DFT results

formula; symmetry; functional; electron mean free path λ at 300 K (r2SCAN) [nm]
Be₄Au₃Pd; R3; phonons alone in r2SCAN, at 300 K; 6.8
Pt₂PdZr; Cmcm; phonons alone in r2SCAN, at 300 K; 39.0
Ca3MgO; Pm-3m; phonons alone in r2SCAN, at 300 K; 11.2
Y4InN3; P63/mmc; phonons alone in r2SCAN, at 300 K; 9.7
Ni₄YP₂; P4₂/mnm; phonons alone in r2SCAN, at 300 K; 3.8
Al₅Cu₄Ni; C2/m; phonons alone in r2SCAN, at 300 K; 22.1
IrNiLa₂B₂; P2₁; phonons alone in r2SCAN, at 300 K; 2.2
Zn₄PdNi₃; P4/mmm; phonons alone in r2SCAN, at 300 K; 23.9